Calculated properties

1. tetragonal copper dialuminide (CuAl₂) in I4/mcm, pair made of a copper monovacancy and a fluorine interstitial defect: GGA-PBEsol (remark: not checked against measurements; only metastable, as the same atoms are lower as a pair) formation energy relative to that of F's most stable site (extreme Cu-rich limit, where a native defect costs no energy) 1.50 eV, formation energy relative to that of F's most stable site (extreme Al-rich limit, where a native defect costs no energy) 0.61 eV, formation energy relative to that of F's most stable site (chemical potentials midway between their two extremes) 1.06 eV